| Formula | Symmetry | System | Method | Remark | Result |
|---|---|---|---|---|---|
| tetragonal PbTiO3 | P4mm | Ir on Ti's site | r2SCAN with HSE06 band edges | - | zero-phonon line for electron capture in charge state 0 1.70 eV; reorganisation energy λ for electron capture by a centre of charge 0 0.66 eV; average vibrational quantum for electron capture by a centre of charge 0 67 meV; Huang–Rhys factor (lower bound) for electron capture in the 0 charge state 9.8; classical activation energy for non-radiative electron capture by a centre of charge 0 0.41 eV; emission FWHM at 300 K for electron capture in charge state 0 0.53 eV |
| zinc blende AlAs | - | Mn_i defect | hybrid DFT (HSE06) | a lower state may be missing; this method missed its lab check on levels | no-phonon line energy for hole trapping by the defect in charge state +1 1.45 eV; Franck–Condon shift for hole capture at charge +1 0.42 eV; ⟨ħω⟩ (h⁺ capture, initial q = +1) 33 meV; Huang–Rhys factor (lower bound) for hole capture in the +1 charge state 13.0; classical barrier for nonradiative hole capture in charge state +1 0.62 eV; E_em (radiative h⁺ capture, initial charge +1) 1.03 eV |
| GaAl3P4 | P-43m | Fe_Ga defect, an ordered alloy | hybrid DFT (HSE06) | this method missed its lab check on levels | zero-phonon line for electron capture in charge state 0 1.29 eV; reorganisation energy λ for electron capture by a centre of charge 0 0.13 eV; vertical emission energy for radiative electron capture by the 0 state 1.15 eV; emission FWHM at 300 K for electron capture in charge state 0 0.20 eV |
| zinc blende CdTe | F-43m | Sb_Cd defect | r2SCAN+rVV10 with HSE06 band edges + a polaron self-interaction correction | - | no-phonon line energy for hole trapping by the defect in charge state 0 1.19 eV; Franck–Condon shift for hole capture at charge 0 0.52 eV; ⟨ħω⟩ (h⁺ capture, initial q = 0) 10 meV; Huang–Rhys factor (lower bound) for hole capture in the 0 charge state 54.6; classical barrier for nonradiative hole capture in charge state 0 0.22 eV; spectral width of the emission at T = 300 K (h⁺ capture, initial q = 0) 0.39 eV |
| InAl3As4 | P-43m | Na_In defect, an ordered alloy | hybrid DFT (HSE06) | not converged with the cell's size | zero-phonon line for electron capture in charge state -1 1.31 eV; reorganisation energy λ for electron capture by a centre of charge -1 0.36 eV; average vibrational quantum for electron capture by a centre of charge -1 30 meV; Huang–Rhys factor (lower bound) for electron capture in the -1 charge state 12.0; classical activation energy for non-radiative electron capture by a centre of charge -1 0.63 eV; vertical emission energy for radiative electron capture by the -1 state 0.95 eV |
| MgAl2O4 spinel | - | Ti_Al defect | r2SCAN with HSE06 band edges | this method missed its lab check on levels | no-phonon line energy for hole trapping by the defect in charge state 0 4.34 eV; Franck–Condon shift for hole capture at charge 0 1.09 eV; ⟨ħω⟩ (h⁺ capture, initial q = 0) 81 meV; Huang–Rhys factor (lower bound) for hole capture in the 0 charge state 13.5; classical barrier for nonradiative hole capture in charge state 0 2.41 eV; spectral width of the emission at T = 300 K (h⁺ capture, initial q = 0) 0.73 eV |
| Ga3AlP4 | P-43m | As_Al defect, an ordered alloy | DD-RSH-CAM | - | zero-phonon line for electron capture in charge state +2 1.32 eV; reorganisation energy λ for electron capture by a centre of charge +2 0.21 eV; average vibrational quantum for electron capture by a centre of charge +2 39 meV; Huang–Rhys factor (lower bound) for electron capture in the +2 charge state 5.4; classical activation energy for non-radiative electron capture by a centre of charge +2 1.44 eV; vertical emission energy for radiative electron capture by the +2 state 1.11 eV |
| orthorhombic Sb2Se3 | Pnma | Ta_Sb defect, on the 4c site with 5 Se neighbours at a mean 2.84 Å | hybrid DFT (HSE06) | - | no-phonon line energy for hole trapping by the defect in charge state +1 1.05 eV |
| rhombohedral LiNbO3 | R3c | vanadium-for-Li substitution | r2SCAN with HSE06 band edges | this method missed its lab check on levels | zero-phonon line for electron capture in charge state +4 2.56 eV; reorganisation energy λ for electron capture by a centre of charge +4 0.91 eV; average vibrational quantum for electron capture by a centre of charge +4 70 meV; Huang–Rhys factor (lower bound) for electron capture in the +4 charge state 13.0; classical activation energy for non-radiative electron capture by a centre of charge +4 0.75 eV; emission FWHM at 300 K for electron capture in charge state +4 0.64 eV |
| trigonal YOF | - | Br_F defect | r2SCAN with HSE06 band edges + a polaron self-interaction correction | a charge may not be stable | zero-phonon line for electron capture in charge state +1 5.32 eV; reorganisation energy λ for electron capture by a centre of charge +1 1.49 eV; average vibrational quantum for electron capture by a centre of charge +1 42 meV; Huang–Rhys factor (lower bound) for electron capture in the +1 charge state 35.5; classical activation energy for non-radiative electron capture by a centre of charge +1 2.47 eV; emission FWHM at 300 K for electron capture in charge state +1 0.72 eV |
| zircon-type HfSiO4 | - | Na_Si defect | r2SCAN with HSE06 band edges | an unsure finite-size correction | zero-phonon line for electron capture in charge state -2 4.58 eV; reorganisation energy λ for electron capture by a centre of charge -2 1.62 eV; average vibrational quantum for electron capture by a centre of charge -2 74 meV; classical activation energy for non-radiative electron capture by a centre of charge -2 1.35 eV; emission FWHM at 300 K for electron capture in charge state -2 0.86 eV |
| wurtzite BeO | - | Br_O defect | r2SCAN with HSE06 band edges | a charge may not be stable; this method missed its lab check on levels | no-phonon line energy for hole trapping by the defect in charge state 0 8.38 eV; Franck–Condon shift for hole capture at charge 0 2.47 eV; ⟨ħω⟩ (h⁺ capture, initial q = 0) 104 meV; Huang–Rhys factor (lower bound) for hole capture in the 0 charge state 23.7; classical barrier for nonradiative hole capture in charge state 0 3.52 eV; spectral width of the emission at T = 300 K (h⁺ capture, initial q = 0) 1.22 eV |
| Al7BN8 | Cm | K on Al's site, an ordered alloy, on the 4b site with 4 N neighbours at a mean 1.90 Å | DD-RSH-CAM | a lower state may be missing | zero-phonon line for electron capture in charge state -1 3.26 eV; reorganisation energy λ for electron capture by a centre of charge -1 0.93 eV; average vibrational quantum for electron capture by a centre of charge -1 80 meV; Huang–Rhys factor (lower bound) for electron capture in the -1 charge state 11.7; classical activation energy for non-radiative electron capture by a centre of charge -1 1.45 eV; vertical emission energy for radiative electron capture by the -1 state 2.32 eV |
| Ga7AlAs8 | F-43m | Rh on Ga's site, an ordered alloy, on the 4a site with 4 As neighbours at a mean 2.46 Å | hybrid DFT (HSE06) | - | no-phonon line energy for hole trapping by the defect in charge state -1 0.81 eV |
| InAlP2 | P-4m2 | W_i defect | hybrid DFT (HSE06) | a lower state may be missing; this method missed its lab check on levels | no-phonon line energy for hole trapping by the defect in charge state 0 1.28 eV; Franck–Condon shift for hole capture at charge 0 0.18 eV; ⟨ħω⟩ (h⁺ capture, initial q = 0) 32 meV; Huang–Rhys factor (lower bound) for hole capture in the 0 charge state 5.8; classical barrier for nonradiative hole capture in charge state 0 1.64 eV; E_em (radiative h⁺ capture, initial charge 0) 1.10 eV |